ZrAl2Si in I4/mmm; MS1; volume: 16.8 Å³/atom
tetragonal cesium cadmium arsenide CsCdAs in P4/nmm; r²SCAN; volume: 32.0 Å³/atom